{"compound": "Sr2MnVO6", "space_group": "P4/mmm", "method": "DFT (PBE)", "net magnetic moment [μB per atom]": 0.3}